langasite-type La3Ga5SnO14 by HSE06 → HSE06 minimum same-k energy spacing from the lowest conduction band to the next near the conduction band minimum (up to 5 eV) 1.52 eV